Calculations on a PKA on the B sublattice of BN (hexagonal BN structure, bonded to 3 N, 192-atom cell at 0 K, at r2SCAN+rVV10's lattice, kicked about 3° off [0001], 88° from pointing at a bonded neighbour, on a line that passes 0.2 Å from the N atom 3.2 Å ahead, one trajectory after a recoil of 39.1 eV) with r2SCAN molecular dynamics yield a potential energy over the perfect crystal's (at 2.13 fs) of 2.29 eV, a potential energy over the perfect crystal's (at 2.99 fs) of 4.26 eV, a potential energy over the perfect crystal's (at 4.76 fs) of 8.69 eV, a potential energy over the perfect crystal's (at 7.14 fs) of 13.33 eV, a potential energy over the perfect crystal's (at 10.31 fs) of 27.45 eV and a potential energy over the perfect crystal's (at 15.24 fs) of 19.03 eV.

With r2SCAN molecular dynamics, we obtain for a PKA on the C sublattice of SiC (No. 186) (4H, [0.01 0.04 -0.05 1] PKA from one of the symmetry-inequivalent sites, CN = 4 (Si), 192-atom box, 0 K, E_PKA = 67.5 eV, 69° off a NN direction, impact parameter b = 0.1 Å for Si at 3.1 Å downrange, single run) a potential energy over the perfect crystal's (at 269.81 fs) of 23.17 eV, a potential energy over the perfect crystal's (at 405.25 fs) of 18.97 eV and a potential energy over the perfect crystal's (at 609.22 fs) of 14.21 eV.